r2SCAN+rVV10 predicts that an N atom (in C2H8AlN2; bonded to H, N and Al; accepting 2 H bonds from N, donating an H bond to N) of the adsorbed product of the step N-AlEt2* + N2H4 → N-AlEt(NHNH2)* + C2H6 (earlier: AlEt3 monomer binds at N-H and loses Et as C2H6) on AlN(10-10) with one NH2 on each surface Al atom and one H on each surface N atom (at a coverage of 1.08/nm²) (remark: the product may have lower forms) has a bonded N–H distance of 1.02 Å, an interatomic distance between bonded N atoms of 1.45 Å, a bonded N–Al distance of 1.85 Å, a minimum H-to-acceptor distance in H-bonds accepted from nitrogen donors of 2.06 Å, a H···acceptor distance of the hydrogen bond donated to N of 2.19 Å and a z − z(top heavy atom of the adsorbate-free surface) of 0.9 Å.

r2SCAN+rVV10 predicts that a surface N atom (bonded to 2 H and Ga, and to Hf of the adsorbate; 0.1 Å above the adsorbate-free surface's top heavy atom; one of 2 alike) beside intact adsorbed HfCl4 on GaN(10-10), with one NH2 on each top Ga and one H on each top N (coverage 1.01 per nm²) has a bonded N–H distance of 1.02 Å, a bonded N–Ga distance of 1.93 Å and an interatomic distance of the N-Hf bond (substrate to adsorbate) of 2.31 Å.